With DFT-r2SCAN, we obtain for a (001)-oriented surface of K2NiF4-type Ba2RuO4 [#139] a surface energy σ of 0.5 J/m^2.

Calculations on wurtzite aluminium arsenide [#186] (temperature: 300) with DFT-HSE06 yield a phonon thermal conductivity in the direction of highest conductivity at 300 K from HSE06 Boltzmann transport calculations of 81.20 W/(m K), an isotopically pure mean κL at 300 K (HSE06, BTE) of 80.66 W/(m K), a 4ph share of the total scattering rate of heat-carrying phonons at 300 K (HSE06 phonon BTE) of 18.6 %, a phonon mean free path at 50% cumulative lattice thermal conductivity at 300 K (BTE, HSE06) of 317.1 nm, a κ_lat (a axis, 300 K, HSE06 BTE) of 81.20 W/(m K) and a κL along b at 300 K (BTE, HSE06) of 81.20 W/(m K). Experiment gives AlAs (zincblende, F-43m) a thermal conductivity of 91 W/(m K) (298 K).

With HSE06+D3, we obtain for beta-cuprous iodide [#164] a net magnetic moment μ of 0.0 μ_B/atom.

With r2SCAN+U, we obtain for vanadium(II) oxide (VO) [#194] an energy gain of the most stable spin configuration, collinear or otherwise, over ferromagnetic alignment of 508 meV per magnetic atom.

With r2SCAN+rVV10, we obtain for LiLuZn2Te4 [R3m] a heat of formation of -1.0 eV per atom.

Calculations on Ta6Co16Si7 G phase (double counting: fixed, bands: r2scan, kelvin: 600) with r2SCAN+DMFT at 600 K with a fixed double counting, paramagnetic, with an assumed rate for phonons (remark: with mostly assumed scattering) yield a ρ(T = 600 K) calculated within DMFT of 201 micro-ohm cm and a Seebeck coefficient S at T = 600 K from dynamical mean-field theory of -5 μV K⁻¹.

Calculations on Mg3Zr9C2N10 [#157] with DFT-r2SCAN yield a density of 6.00 g/cm3, a ΔE vs. competing phases of 210 meV atom⁻¹, a cohesive energy (E_coh) of 6.43 eV per atom and an electronic density of states at the Fermi level N(EF) of 0.31 per eV per atom.

Calculations on La2NiTiO6 [#11] with r2SCAN+U yield a density of 6.51 g/cm3 and a ΔE vs. competing phases of 16 meV atom⁻¹.